DFT results

MgZnO₂ (space group P3m1), neutral vacancy on the magnesium sublattice (V_Mg) (site 1 of 3), 36-atom supercell; DFT (PBEsol); average outward displacement of the defect's nearest neighbors 0.288 Å; maximum change in position of a host atom 0.309 Å